{"compound": "monoclinic tungsten dioxide", "method": "r2SCAN+D3", "W spin moment [Bohr magnetons]": 0.00}